Computed values

Calculations on the initial uptake of (cyclopentadienyl)tris(dimethylamido)hafnium after the inhibitor butylamine (100 Pa; a layer with a one-molecule gap in each cell wherever it stays) on clean Ru(0001) compared with amorphous HfO2 with an OH density of 6.7 nm⁻² (precursor at 10 Pa) with transition-state theory on r²SCAN+rVV10 (no better than guessing on published processes) (remark: this method missed its lab check on sticking probabilities; first steps on ideal surfaces, not a film's selectivity; one patch of a glass that a learned potential made; this approach missed its lab check on selectivity; uptake on Ru(0001) may be too high) yield a log10 of the relative uptake rate on Ru(0001) versus HfO2 at 150 °C of 0.0.